Task: estimate the r²SCAN result for a B_Sn center in rutile SnO₂ (No. 136) (net charge -1, off-centre B in the optimised geometry, akin to an interstitial with an adjacent vacancy).
Answer: B–O distance (6th nearest O among the neighbors of B and of its original site) 2.98 Å and stretching constant k(B–O) for the 6th nearest O among atoms neighboring B or its starting site -0.7 eV/Å²

Q: What does HSE give for a B_Hf center in monoclinic HfO₂ (net charge -1, off-centre B in the optimised geometry, akin to an interstitial with an adjacent vacancy)?
A: The boron–oxygen separation for the 6th to 7th nearest O atoms in the combined coordination environment of B and its original site is 3.29 Å and the B–O stretching force constant for the 6th to 7th nearest O among the neighbors of B and of its initial site is -0.7 eV/Å².

Q: What does GGA-PBEsol give for B on Zr's site in monoclinic ZrO2 (P21/c) (charge -1, B relaxed off the site, like an interstitial beside a vacancy)?
A: The B–O distance (6th nearest O among the neighbors of B and of its original site) is 3.25 Å, the stretching constant k(B–O) for the 6th nearest O among atoms neighboring B or its starting site is -0.8 eV/Å², the boron–oxygen separation for the 7th to 8th nearest O atoms in the combined coordination environment of B and its original site is 3.31 Å and the B–O stretching force constant for the 7th to 8th nearest O among the neighbors of B and of its initial site is -0.6 eV/Å².

Task: estimate the GGA-PBEsol result for B on Mg's site in MgO (Fm-3m) (neutral, 1 unpaired electron, B relaxed off the site).
Answer: d(B–O) for the 3 closest O neighboring B or its starting site 1.54 Å, B–O stretching force constant for the 3 nearest O atoms among the neighbors of B and of its initial site 6.7 eV/Å², boron–oxygen separation for the 4th to 6th nearest O atoms in the combined coordination environment of B and its original site 2.73 Å and B–O stretching force constant for the 4th to 6th nearest O among the neighbors of B and of its initial site 0.0 eV/Å²